Calculated properties

Calculations on Co<sub>6</sub>Ge<sub>6</sub>Ti (space group #191) with optB86b-vdW (remark: doubtful: it includes the strain energy of another functional's geometry) yield a formation energy per atom of -0.3 eV/atom. Calculations on Mo3TaS7Te (space group Pm) with r2SCAN+D3(BJ) yield a formation energy per atom of -1.0 eV/atom. Calculations on In5P2As2Sb (space group C2) with LDA (remark: doubtful: it includes the strain energy of another functional's geometry) yield a formation energy per atom of -0.2 eV/atom. With SevenNet-l3i5 (machine-learned potential), we obtain for Ca3Ta2O3S4 (space group P63) a formation energy per atom of -2.1 eV/atom. With vdW-DF, we obtain for AuCu<sub>2</sub>GaMg<sub>4</sub> (space group #166) (remark: doubtful: it includes the strain energy of another functional's geometry) a formation energy per atom of -0.2 eV/atom. Calculations on Br<sub>2</sub>Cl<sub>4</sub>Ti<sub>3</sub> (space group #156) with LDA (remark: doubtful: it includes the strain energy of another functional's geometry) yield a formation energy per atom of -1.9 eV/atom. Calculations on FeZn2Al3Ga3 (space group P-62m) with r²SCAN yield a formation energy per atom of 0.0 eV/atom. Experimentally, SiZr2 (I4/mcm) has a formation enthalpy of -209.2 kJ/mol, or -0.7227 eV/atom. With OFR2, we obtain for SiZr<sub>2</sub> (space group #140) a formation energy per atom of -0.8 eV/atom. Calculations on Co<sub>3</sub>Ni<sub>4</sub>RuSi<sub>4</sub> (space group #2) with r2SCAN+rVV10 (remark: doubtful: it includes the strain energy of another functional's geometry) yield a formation energy per atom of -0.4 eV/atom. With PBEsol, we obtain for ordered Ga<sub>0.5</sub>Al<sub>0.5</sub>Bi (space group #40) a formation energy per atom of 0.1 eV/atom. With PBEsol, we obtain for ZrPd5Ga (space group P4/mmm) a formation energy per atom of -0.7 eV/atom. Calculations on HgLiPtV (space group #216) with r²SCAN yield a formation energy per atom of -0.2 eV/atom. Calculations on CLu<sub>5</sub>Se<sub>4</sub> (space group #87) with AM05 (remark: doubtful: it includes the strain energy of another functional's geometry) yield a formation energy per atom of -1.4 eV/atom. Calculations on Co5NiCu (space group I4mm) with r²SCAN (remark: doubtful: it includes the strain energy of another functional's geometry) yield a formation energy per atom of 0.0 eV/atom. Calculations on B<sub>4</sub>MnV<sub>2</sub> (space group #71) with LDA yield a formation energy per atom of -0.6 eV/atom. With BLYP, we obtain for As<sub>4</sub>CaZn<sub>5</sub> (space group #164) a formation energy per atom of -0.4 eV/atom. Calculations on N<sub>2</sub>ScY (space group #12) with r²SCAN yield a formation energy per atom of -2.1 eV/atom. Calculations on SrCd5P4 (space group P-3m1) with MACE-MPA-0 (machine-learned potential) yield a formation energy per atom of -0.3 eV/atom. With PBEsol, we obtain for BiO<sub>2</sub>PSr<sub>5</sub> (space group #8) (remark: doubtful: two programs disagree under PBEsol) a formation energy per atom of -1.7 eV/atom. Calculations on In2Se3S2 (space group Cm) with r2SCAN+rVV10 (remark: doubtful: it includes the strain energy of another functional's geometry) yield a formation energy per atom of -0.4 eV/atom. With PBEsol, we obtain for LaO<sub>6</sub>RuSb (space group #149) a formation energy per atom of -2.0 eV/atom. With r2SCAN+rVV10, we obtain for Ti<sub>3</sub>W<sub>2</sub> (space group #166) (remark: doubtful: it includes the strain energy of another functional's geometry) a formation energy per atom of 0.0 eV/atom. Calculations on CdSn<sub>5</sub>Te<sub>6</sub> (space group #12) with r²SCAN yield a formation energy per atom of -0.3 eV/atom. With HSE06, we obtain for AuSb<sub>2</sub>Si<sub>4</sub> (space group #12) a formation energy per atom of 0.3 eV/atom. With r²SCAN, we obtain for C<sub>4</sub>CsCu<sub>2</sub>K (space group #123) a formation energy per atom of 0.2 eV/atom. Calculations on Hg<sub>3</sub>S<sub>2</sub>Te (space group #186) with r²SCAN yield a formation energy per atom of -0.2 eV/atom. Calculations on PtS<sub>6</sub>Zr<sub>2</sub> (space group #164) with RPA@r2SCAN yield a formation energy per atom of -1.4 eV/atom. With PBEsol, we obtain for SrCu3Al2 (space group P6/mmm) a formation energy per atom of -0.2 eV/atom. Calculations on Mo<sub>3</sub>Nb (space group #11) with PET-OMat-S (machine-learned potential) yield a formation energy per atom of 0.3 eV/atom. With LDA, we obtain for F<sub>2</sub>MnS<sub>6</sub> (space group #12) (ferromagnetic) a formation energy per atom of -0.7 eV/atom. Calculations on Ta7Co (space group I4/mmm) with HSE06 (remark: doubtful: it includes the strain energy of another functional's geometry) yield a formation energy per atom of 0.0 eV/atom. Calculations on C<sub>2</sub>NiSc (space group #38) with WC (remark: doubtful: it includes the strain energy of another functional's geometry) yield a formation energy per atom of -0.4 eV/atom.